Task: estimate the r²SCAN+rVV10 result for BaLu2S4 (Cmcm, No. 63).
Answer: magnetization M 0.0 μB/atom